Computed values

| crystal | symmetry | case | method | density of states N(E) averaged over approximately EF ± 0.2 eV [states/eV per atom] |
|---|---|---|---|---|
| CaAg₂GaS₄ (100) surface | I4̄2m | 16.9 Å film | HISS | 0.255 |